Calculated properties

According to ωB97M-V/SMD//B3LYP-D4, the TS2 structure on the Zr–O cleavage pathway of ZrF$_{3}$-OZr(OH)$_{3}$ (a molecular model of ZrO$_{2}$) reacting with H$_{3}$PO$_{4}$ in water (3 further explicit waters, etchant at 1 mol/L, a path on which the metal first binds the new group; at this point: 2 H transfers) has a Wiberg bond index (WBI) for the Zr-O bond to the departing group of 0.73, an IAO partial charge of the central Zr of 1.91 e and a charge of the departing O atom in the intrinsic atomic orbital basis of -0.82 e. At the ωB97M-V/SMD//B3LYP-D4 level, the first transition state in the aqueous cleavage of the Zr-O bond of Zr(OH)3-OSi(OH)3 (a cluster model of a silicate of Zr) by HCl (3 further explicit waters, etchant at 1 mol/L, its parts already together, a path on which the metal first binds the new group; at this point: Zr-Cl forms) shows a Wiberg bond index (WBI) for the Zr-O bond to the departing group of 0.81, an IAO partial charge of the central Zr of 1.79 e, a charge of the departing O atom in the intrinsic atomic orbital basis of -0.94 e and a Wiberg bond order of the Zr–Cl bond being formed of 0.08. At the ωB97M-V/SMD//B3LYP-D4 level, the second activated complex formed as HF acts with H$_{3}$O⁺ to break the Zr–O bond of Zr(OH)$_{3}$-OZr(OH)$_{3}$ (a cluster mimicking ZrO$_{2}$) in aqueous solution (3 further explicit waters, etchant at 1 mol/L, its parts already together, a path on which the metal first binds the new group; at this point: Zr-O breaks) shows a Wiberg bond index (WBI) for the Zr-O bond to the departing group of 0.05, an IAO partial charge of the central Zr of 1.85 e and a charge of the departing O atom in the intrinsic atomic orbital basis of -0.81 e. According to ωB97M-V/SMD//B3LYP-D4, the third transition state in the aqueous cleavage of the Zr-O bond of Zr(OH)3-OSi(OH)3 (a cluster model of a silicate of Zr) by F⁻ (3 further explicit waters, etchant at 1 mol/L, a path on which the metal first binds the new group; at this point: Zr-O breaks) has a Wiberg bond index (WBI) for the Zr-O bond to the departing group of 0.04, an IAO partial charge of the central Zr of 1.82 e and a charge of the departing O atom in the intrinsic atomic orbital basis of -0.94 e.